- γ′-Fe<sub>3</sub>NNi, at 4.5 GPa: DFT-PBEsol a 3.669 Å, density 8.077 g/cc, mean distance to the closest neighbouring atom 1.986 Å, shortest N nearest-neighbour distance 1.835 Å, longest center-to-vertex distance in the N coordination polyhedron 1.835 Å, relative volume change -3.736 %; vs lab value: Fe3NNi (cubic antiperovskite, Pm-3m) at ambient pressure: a = 3.79 Å
- GeO<sub>6</sub>Si<sub>2</sub> [C222], -3% biaxial strain in the (001) plane: DFT-PBEsol a 4.989 Å, cell length b 8.777 Å, c 5.874 Å, density 2.903 g/cc, mean distance to the closest neighbouring atom 1.624 Å, shortest O nearest-neighbour distance 1.607 Å
- AuNiPdSn intermetallic [P3m1]: DFT-PBEsol a 3.990 Å, c 5.132 Å, density 11.28 g/cc, mean distance to the closest neighbouring atom 2.507 Å, shortest Au nearest-neighbour distance 2.532 Å, longest center-to-vertex distance in the Au coordination polyhedron 2.835 Å
- HoEuGa6 [P63/mmc]: PBE+U a 6.192 Å, c 9.786 Å
- Co<sub>2</sub>NiAl intermetallic [C2/m]: DFT-PBEsol a 8.360 Å, cell length b 2.595 Å, c 4.164 Å, density 7.701 g/cc, mean distance to the closest neighbouring atom 2.434 Å, conventional unit-cell parameter β 103.6 deg
- ordered Mg<sub>0.5</sub>Cd<sub>0.5</sub> [P3m1], +1.5% biaxial strain in the (0001) plane: DFT-PBE a 3.273 Å, c 14.69 Å, density 4.997 g/cc, mean distance to the closest neighbouring atom 3.068 Å, shortest Mg nearest-neighbour distance 3.063 Å, longest center-to-vertex distance in the Mg coordination polyhedron 3.273 Å
- AsIn<sub>2</sub>N [Pmn2<sub>1</sub>], +1.2% biaxial strain in the (001) plane: DFT-PBE a 3.915 Å, cell length b 7.140 Å, c 6.295 Å, density 6.012 g/cc, mean distance to the closest neighbouring atom 2.320 Å, shortest In nearest-neighbour distance 2.202 Å
- rhombohedral graphite (carbon) [R-3m]: rev-vdW-DF2 a 2.466 Å, c 9.975 Å, density 2.279 g/cc, mean distance to the closest neighbouring atom 1.424 Å, shortest C nearest-neighbour distance 1.424 Å, longest center-to-vertex distance in the C coordination polyhedron 1.424 Å; vs lab value: a = 2.46, c = 10.061 Å (rhombohedral graphite, hexagonal axes, X-ray diffraction); C (fcc): density = 3.515 g/cm³
- titanium chromium nitride (TiCrN<sub>2</sub>) [P4/mmm]: DFT-PBEsol a 2.940 Å, c 4.133 Å, density 5.943 g/cc, mean distance to the closest neighbouring atom 2.067 Å, shortest N nearest-neighbour distance 2.067 Å, longest center-to-vertex distance in the N coordination polyhedron 2.079 Å
- O<sub>10</sub>Sb<sub>2</sub>TaV [Amm2]: DFT-PBEsol a 6.936 Å, cell length b 6.894 Å, c 9.314 Å, density 4.739 g/cc, mean distance to the closest neighbouring atom 1.840 Å, shortest Sb nearest-neighbour distance 1.886 Å
- titanium orthosilicate (TiSiO<sub>4</sub>) [C2]: DFT-PBE a 9.234 Å, cell length b 5.297 Å, c 9.293 Å, density 2.045 g/cc, mean distance to the closest neighbouring atom 1.705 Å, conventional unit-cell parameter β 91.01 deg
- scandium indium gallium oxide (ScInGa<sub>2</sub>O<sub>6</sub>) [Cm], +2% biaxial strain in the (001) plane: DFT-PBE a 13.16 Å, cell length b 3.302 Å, c 6.067 Å, density 5.140 g/cc, mean distance to the closest neighbouring atom 1.961 Å, shortest O nearest-neighbour distance 1.907 Å